First-principles data

According to DFT-r2SCAN, the La-Sc compound La2Sc3 (R-3m, no. 166) has a DOS within ~0.2 eV of EF of 1.139 states/eV per atom. According to PBEsol+D3(BJ), a nanosheet of tin sesquiselenide (R-3m, no. 166) (2-layer) has a DOS within ~0.2 eV of EF of 0.367 states/eV per atom. At the r2SCAN+D3(BJ) level, AgCuAl (I4mm) shows a DOS within ~0.2 eV of EF of 0.213 states/eV per atom and a mean magnitude of the group velocity on the Fermi surface of 11.49 10⁵ m/s. According to DFT-r2SCAN, a (101) film of Ca4PtAu (about 12 Å thick ({111} on the underlying cubic axes), with Sr for the outermost Ca) has a DOS within ~0.2 eV of EF of 0.310 states/eV per atom.